{"formula": "rhombohedral LaScSe₂ (lanthanum scandium selenide)", "sg": "R3̄m", "xc": "r2SCAN", "energy of formation [eV/atom]": -2.02}
{"formula": "hexagonal MoVP (molybdenum vanadium phosphide)", "sg": "P6̄2m", "xc": "LDA", "remark": "doubtful: it includes the strain energy of another functional's geometry", "energy of formation [eV/atom]": -0.66}
{"formula": "hexagonal WCoGe (tungsten cobalt germanide)", "sg": "P6₃mc", "xc": "SevenNet-l3i5 (machine-learned potential)", "energy of formation [eV/atom]": -0.11}
{"formula": "tetragonal Sr₃CdIn₂ intermetallic", "sg": "P4/mmm", "xc": "PBEsol", "energy of formation [eV/atom]": -0.41}
{"formula": "tetragonal Ti₃In intermetallic", "sg": "I4/mmm", "xc": "PBEsol", "energy of formation [eV/atom]": -0.17}
{"formula": "rhombohedral ZrTiAs₂ (zirconium titanium arsenide)", "sg": "R3̄m", "xc": "r2SCAN", "energy of formation [eV/atom]": -1.12}
{"formula": "Bi3AsS3Te3", "sg": "Pm", "xc": "MS-B86bl", "remark": "doubtful: it includes the strain energy of another functional's geometry", "energy of formation [eV/atom]": -0.12}
{"formula": "tetragonal K₂MgTiTe₄ (potassium magnesium titanium telluride)", "sg": "I4̄2m", "xc": "HSE06", "energy of formation [eV/atom]": -1.01}